Calculated properties

## Ta2Ca2O7 (P21, monoclinic)
DFT-r2SCAN results
magnetization M: 0.00 μB per atom

## Cu2SiSe3 (P21/c, monoclinic)
r2SCAN+rVV10 results
magnetization M: 0.00 μB per atom

## Nb3LaO9 (Pna21, orthorhombic)
DFT-r2SCAN results
magnetization M: 0.00 μB per atom

## AgCu2Na2KP2 (P2/c, monoclinic)
DFT-r2SCAN results
magnetization M: 0.00 μB per atom

## CaTi4Ge3O12 (R-3)
DFT-r2SCAN results
magnetization M: 0.00 μB per atom

## BeZn3S4 (I-42m, tetragonal)
r2SCAN+rVV10 results
magnetization M: 0.00 μB per atom

## Ag2NdBa2 (P4/mbm, tetragonal)
DFT-PBEsol results
remark: 4f moments left out
magnetization M: 0.00 μB per atom

## Sc2BiRa5O7 (P4/mmm, tetragonal)
DFT-r2SCAN results
magnetization M: 0.00 μB per atom

## Be2Pd3La (P6/mmm, hexagonal)
DFT-r2SCAN results
magnetization M: 0.00 μB per atom

## Sc4Cr5MoO24 (P1)
r2SCAN+rVV10 results
magnetization M: 0.00 μB per atom

## WMnNdNaO6 (Pc, monoclinic)
DFT-HSE06 results
remark: 4f moments left out
magnetization M: 0.00 μB per atom

## Gd4Si2O7S3 (I41/amd, tetragonal)
DFT-r2SCAN results
remark: the magnetic order is undecided
magnetization M: 0.00 μB per atom